Task: estimate the HSE06 result for Zr4Ti4CdAg3 (I4mm, #107) (in the unit cell of Zr4Ti4CuAg3).
Answer: computed band gap 0.00 eV

Task: estimate the r2SCAN result for La4GeAsSe2 (Imma, #74) (Imma-ordered, unlike-pair fraction 62%).
Answer: energy of formation -1.92 eV/atom

Q: What does PBEsol give for Mg3S2Te (Immm, #71)?
A: The volume is 20.2 Å³/atom.

Q: What does vdW-DF-cx give for HfSnPtTe6 (P3m1, #156) (under an applied pressure of 4.5 GPa)?
A: The density of states within about 0.2 eV of the Fermi level is 0.405 states/eV per atom.

Q: What does r2SCAN+rVV10 give for Hf2ZrSnTe6S2 (P2/m, #10) (in the unit cell of Hf2TiSnTe6S2)?
A: The density of states within about 0.4 eV of the Fermi level is 0.239 states/eV per atom.

Q: What does TASK give for C4Cl3CoO4Ge (R3, #146) (in the unit cell of C4Cl3CoO4Si)?
A: The computed smallest direct gap is 3.667 eV.

Q: What does MACE-MPA-0 (machine-learned potential) give for Cu2TiS2Te (Imm2)?
A: The shear modulus (Hill average) is 14.85 GPa, the Young's modulus (Hill average) is 40.82 GPa, the Poisson's ratio (Hill average) is 0.374, the longitudinal speed of sound in a polycrystal is 3.978 km/s, the transverse speed of sound in a polycrystal is 1.782 km/s and the elastic Debye temperature is 214.6 K.

Q: What does PBEsol+SOC give for LiRu3C (Pm-3m)?
A: The density of states within about 0.2 eV of the Fermi level is 1.251 states/eV per atom.

Q: What does PBEsol give for Ti2CrPt9 (P4/mmm, #123)?
A: The volume is 14.7 Å³/atom.

Task: estimate the M06-HF result for stannite Cu2ZnSiTe4 (I-42m, #121) (ε_biax = +0.8% in the (001) plane).
Answer: computed band gap 5.77 eV
Experiment gives unstrained Cu2ZnSiTe4 (stannite, I-42m) a band gap of 1.47 eV (300 K, direct).

Q: What does EV93 give for C16H6S6 (C2/c) (at 1.5 GPa)?
A: The hole mass (harmonic mean over directions) is 1.265 m_e.

Q: What does SevenNet-0 (machine-learned potential) give for PbFCl-type GdOCl (ε_[001] = -1.5%, uniaxial)?
A: The energy relative to the unstrained cell is 0.370 meV/atom and the uniaxial stress, positive in tension is -0.449 GPa.

Q: What does LDA give for BN (Fmm2, #42) (+1.5% [100]/[010] shear strain)?
A: The mean electron mass is 0.45 m_e.

Q: What does rev-vdW-DF2 give for VHf2SSe5 (Cm)?
A: The volume is 22.6 Å³/atom.

Q: What does optB88-vdW give for C28H10F8Te4 (P21/c, #14) (remark: doubtful: the result may owe much to the strain of another method's geometry)?
A: The mean electron mass is 2.78 m_e.

Task: estimate the r2SCAN result for Ni2CuSn4 (R-3m, #166) (ε_biax = +2% in the (0001) plane).
Answer: density of states within about 0.2 eV of the Fermi level 0.332 states/eV per atom, energy relative to the unstrained cell 7.691 meV/atom and mean in-plane stress, positive in tension 3.407 GPa